Simulation summary

r2SCAN meta-GGA gives Mg2Pt [C2/c] a mean Pt-site bond distance (CN = 10) of 2.827 Å.